crystal, space group, system, theory, result
TaTiO₄, Cmmm, constrained to the TaNbO₄ lattice, revPBE, density of states within about 0.2 eV of the Fermi level 0.438 states/eV per atom; spin polarisation near the Fermi level 51.84 %; largest spin moment on one atom 0.484 μB
Al3AgSn, Cm, -, rSCAN, density of states within about 0.2 eV of the Fermi level 0.363 states/eV per atom